* TiO2 in the rutile structure with Lu on 2 of the Ti sites and 1 O site left vacant in 8 formula units, minimum-energy arrangement among those tried, cell and ions relaxed to zero stress, Imm2, a ≤ b along the undistorted rutile axes, single-domain state, fixed cell, 0 K: DFT (LDA) (remark: the same calculation in r2SCAN+rVV10 missed its lab check; undoped rutile TiO2 comes out much too soft) lowest principal static permittivity 15.1, middle principal static permittivity 36.2, highest principal static permittivity 45.0
* dissociative electron attachment to gas-phase SiH2(THF) yielding H⁻ and SiH(THF), thf: tetrahydrofuran: B2GP-PLYP-D3(BJ)//ωB97X-D3(BJ) (remark: not checked against measurements) thermochemical threshold energy at 0 K 2.71 eV
* C_N in free-standing monolayer β-ZrNCl: r2SCAN+rVV10 (remark: such values missed their lab check) transition level above valence band (+2/+1) 0.25 eV, transition level below conduction band (+2/+1) 1.94 eV, transition level relative to the vacuum level (+2/+1) -6.70 eV, transition level above valence band (+1/-1) 0.93 eV, transition level below conduction band (+1/-1) 1.26 eV, transition level relative to the vacuum level (+1/-1) -6.02 eV
* the gas-phase abstraction MoO2I2 + CH3 → MoO2I + CH3I: CCSD(T)//ωB97X-D3(BJ) (remark: the same calculation in ωB97M-V missed its lab check on activation energies; the saddle lies below the separated products; part of the path wasn't followed, so the barrier may be higher; its basis overbinds saddles with such heavy atoms, so the barrier is probably too low) transition-state enthalpy at 298 K (relative to the separated reactants, doublet path) 25.5 kJ/mol
* Cu(111)-supported Ni6 cluster, most stable flat-lying geometry: r2SCAN+rVV10 shortest Ni-Ni distance within the cluster 2.37 Å, shortest distance to a surface Cu atom 2.37 Å, net Bader charge on the cluster -0.01 e, net Hirshfeld spin moment on the cluster 4.8 μB, adhesion energy against the free cluster frozen in this shape (positive if bound) 10.43 eV
* reaction Ni(CH2CHCH2)Cp(g) + 2 SiH3Cl(g) → NiSi2(s) + 4 C2H2(g) + 3 H2(g) + 2 HCl(g): RPBE//rev-vdW-DF2 (remark: this method missed its lab check, putting depositions too far uphill) electronic reaction energy 7.92 eV, reaction free energy with each gas at 1 bar (200 °C) 3.37 eV, reaction free energy with each gas at 1 bar (300 °C) 2.54 eV, reaction free energy with each gas at 1 bar (400 °C) 1.70 eV
* α-cristobalite SiO2(101) with 4.9 single silanols per nm², reaction O-HfCl3* + N2H4 → O-HfCl2(NHNH2)* + HCl (co-reactant's ligand exchange; following O-H* + HfCl4 → O-HfCl3* + HCl; the grafted Hf is bonded to one O and one OH of the surface), 1.63 nm² cell: ωB97M-V//r2SCAN+rVV10 (remark: not checked against measurements) adsorption energy before reaction (negative if bound) -1.38 eV, reaction energy (from the separated reactants to the separated products) 0.60 eV, reaction energy (from the separated reactants to the separated products, at the best site found) 0.32 eV, reaction energy (from the separated reactants to the adsorbed products, before desorption) 0.31 eV, desorption energy of the gaseous product 0.29 eV
* the gas-phase reaction Al(CH3)2Cl → Al(CH3)2 + Cl: PBE0-D3(BJ) (remark: not checked against measurements) reaction enthalpy at 298 K 500.5 kJ/mol, reaction entropy at 298 K and 1 bar 120 J/(mol K)
* amorphous In-Zn mixed oxide with a molar In-to-Zn ratio of 2:1, Zn atom (bonded to 4 O; 3.67 Å from the defect) at interstitial H (charge -1; as H on metal; nearest metals In at 1.9 Å, In at 1.9 Å, In at 3.0 Å, In at 3.1 Å and In at 3.4 Å): HSE06 on r2SCAN geometries (remark: such values missed their lab check; a learned potential made the glass; the structure isn't a minimum in HSE06; usually not the lowest form at this charge) quadrupole coupling C_Q of ⁶⁷Zn 22.9 MHz
* β-Si3N4(0001) with 6.0 NH2 and 6.0 NH per nm², etch step (*N)2(*NH)Hf(NH2) + HF(g) + H2O(g) → (*N)2(*NH)HfF + H2O(g) + NH3(g) (HF replacing NH2, with H2O as the proton's relay; Hf in place of the reacting Si atom; the site also has a dative bond to *NH), 1.50 nm² cell: rev-vdW-DF2//r2SCAN+rVV10 (remark: r2SCAN+rVV10 missed its lab check on barriers; a barrierless path may exist; a higher saddle may lie on the way; the saddle covers only a later part of the step; the saddle covers only part of the step; the saddle may be that of another motion) reverse barrier (from the adsorbed products) 0.19 eV
* gas-phase reaction cyclo[CH2CH2CH2CH2CH2] → cyclo[CH2CH2CH2CHCH] + H2: transition-state theory on ωB97M(2)//PBE0-D3(BJ) with Lindemann falloff (remark: the same calculation in ωB97M-V missed its lab check on main-group rates) log10 of the rate constant in s⁻¹ (300 °C, in 100 Pa of N2) -30.5
* amorphous InGaZnO4, O atom (bonded to 2 Ga and 1 Zn; 2.64 Å from the defect) at an O vacancy (charge +2; the missing O was bonded to 2 In and 1 Zn; nearest metals Zn at 2.1 Å, In at 2.2 Å, In at 2.4 Å, Ga at 3.1 Å and Ga at 3.4 Å): HSE06 on r2SCAN geometries (remark: such values missed their lab check; a learned potential made the glass) quadrupole coupling C_Q of ¹⁷O 4.60 MHz
* pristine rutile SnO2(110) after adsorption of 0.8 HCl/nm², periodic surface cell, 1.29 nm² in area: r2SCAN+rVV10 (remark: sensitive to the slab's thickness) mean Bader charge (added H bonded to 1 O) 0.62 e, mean H-O bond length (added H bonded to 1 O) 0.976 Å
* rearrangement of adsorbed Ta(NH3)F5 to adsorbed Ta(NH2)(HF)F4 on the N-terminated (10-11) surface of ε-TaN: r2SCAN+rVV10//rev-vdW-DF2 (remark: this method puts whole depositions too far uphill) reaction energy (each species adsorbed separately) 1.14 eV
* gaseous FeI(CO), name: carbonyliodoiron: PBE0-D3(BJ)//ωB97X-D3(BJ) (remark: not checked against measurements) vertical ionization energy 8.33 eV, adiabatic ionization energy 8.15 eV, adiabatic electron affinity 1.41 eV
* wurtzite AlN (space group P63mc), N on Al's site, charge +3, spin 1/2, about Cs symmetry, nucleus: Al with 4 N at 1.87 to 1.91 Å, 1.91 Å from the atom with the most spin: PBEsol on HSE06 geometries quadrupole coupling eQVzz/h of ²⁷Al 4.99 MHz, net spin on the atom (in its Voronoi cell) 0.003 electrons